The band of the torsion of OH bonded to Si (one mode per cell) at the reacting site before the step O-HfI3* + H2S → O-HfI2(SH)* + HI (earlier: HfI4 binds at O-H and loses I as HI) on α-cristobalite SiO2(101) with 4.9 single silanols per nm² (1.6 nm² cell) was studied in rev-vdW-DF2 (remark: not checked against measurements), where its IR intensity per cell with the field normal to the surface equals 0.0 km/mol.